{"formula": "CaAgP", "sg": "P6₃/mmc, no. 194", "xc": "SCAN+rVV10", "calculated bandgap [eV]": 0.42}
{"formula": "AgVO₃", "sg": "R-3, no. 148", "xc": "r²SCAN", "calculated bandgap [eV]": 1.66}
{"formula": "YPdCdGe₂", "sg": "I-4m2, no. 119", "xc": "HSE", "heat of formation [eV/atom]": -0.65}
{"formula": "Na₂Pd₃", "sg": "C2/m, no. 12", "xc": "r²SCAN", "electronic DOS in a window of about ±0.4 eV centered on the Fermi energy [states/eV per atom]": 0.560}
{"formula": "BaNiGe", "sg": "P4/nmm, no. 129", "case": "lattice fixed to that of CaNiGe", "xc": "rSCAN", "electronic DOS in a window of about ±0.2 eV centered on the Fermi energy [states/eV per atom]": 0.822}
{"formula": "LaRhSi2", "sg": "R-3m", "xc": "GGA-PBEsol", "remark": "without LO-TO splitting", "maximum zone-center phonon frequency (no LO-TO splitting) [cm-1]": 327}
{"formula": "PtIn", "sg": "R-3m", "xc": "r²SCAN", "electronic DOS in a window of about ±0.4 eV centered on the Fermi energy [states/eV per atom]": 0.338}
{"formula": "Ta5V3W2Ru2", "sg": "I4mm", "xc": "GGA-PBEsol", "heat of formation [eV/atom]": -0.18}
{"formula": "ScHfSnN", "sg": "P-6m2", "xc": "SevenNet-0 (machine-learned potential)", "heat of formation [eV/atom]": -1.21}
{"formula": "CdSnPAs", "sg": "I2₁2₁2₁, no. 24", "case": "-2% biaxial strain parallel to (100)", "xc": "GGA-PBEsol", "lowest optical phonon frequency at Γ (imaginary shown as negative) [cm-1]": 43.29}
{"formula": "Y₃CoAl₃Sn₂", "sg": "P-62m, no. 189", "xc": "HSE", "c33 [GPa]": 166.7, "c44 [GPa]": 87.58, "Poisson's ratio (Hill)": 0.204, "longitudinal sound speed in the polycrystalline material [km/s]": 5.462, "polycrystalline transverse sound velocity [km/s]": 3.332, "Debye temperature from elastic wave velocities [K]": 395.8}
{"formula": "HfSe", "sg": "I4₁md, no. 109", "xc": "HSE", "calculated min. direct gap [eV]": 0.247}
{"formula": "SrCa₂Al", "sg": "P4mm, no. 99", "xc": "GGA-PBEsol", "heat of formation [eV/atom]": -0.08}
{"formula": "ordered Sb₂Te₂.₇₅S₀.₂₅", "sg": "Pm, no. 6", "xc": "rVV10", "conduction-band effective mass [m0]": 0.22}
{"formula": "BaLa3Al8", "sg": "P3m1", "xc": "GGA-PBEsol", "resistivity ρ at 300 K [μΩ cm]": 73.4}
{"formula": "TaRuC", "sg": "P-62m, no. 189", "xc": "HSE", "remark": "doubtful: it includes the strain energy of another functional's geometry", "heat of formation [eV/atom]": -0.05}
{"formula": "Mg6ZrTe8", "sg": "Fm-3m", "xc": "r²SCAN", "heat of formation [eV/atom]": -0.98}
{"formula": "La₂Pd₂SiAs", "sg": "P-6m2, no. 187", "case": "at a pressure of 2 GPa", "xc": "r²SCAN", "electronic DOS in a window of about ±0.2 eV centered on the Fermi energy [states/eV per atom]": 0.509}
{"formula": "Ti6Co4CuAg", "sg": "I4/mmm", "xc": "DFT-LDA", "electronic DOS in a window of about ±0.4 eV centered on the Fermi energy [states/eV per atom]": 1.366, "maximum local spin moment [μB]": 0.000}
{"formula": "211 MAX phase Ta₂AlC", "measured": "resistivity = 25.6 μΩ cm (ceramic), resistivity = 23 μΩ cm (273 K)", "xc": "GGA-PBEsol", "ab-plane electron-phonon resistivity at room temperature [μΩ cm]": 9.711, "c-axis electron-phonon resistivity at room temperature [μΩ cm]": 49.31, "electron-phonon coupling parameter": 0.306, "average distance an electron travels between collisions at room temperature [nm]": 10.62}
{"formula": "Na₂TiCrTe₄", "sg": "P2/m, no. 10", "xc": "optB88-vdW", "remark": "doubtful", "electronic DOS in a window of about ±0.2 eV centered on the Fermi energy [states/eV per atom]": 0.452}
{"formula": "LiInSSe", "sg": "I2₁2₁2₁, no. 24", "case": "-1.5% uniaxial strain parallel to [100]", "xc": "GGA-PBEsol", "remark": "without LO-TO splitting", "maximum zone-center phonon frequency (no LO-TO splitting) [cm-1]": 370}
{"formula": "Co₂MnAl", "sg": "P4/mmm, no. 123", "xc": "GAM", "remark": "doubtful", "lowest optical phonon frequency at Γ (imaginary shown as negative) [cm-1]": 132.4}
{"formula": "K2Li4PSb", "sg": "Pmm2", "xc": "PBEsol+D3(BJ)", "conduction-band effective mass [m0]": 0.33}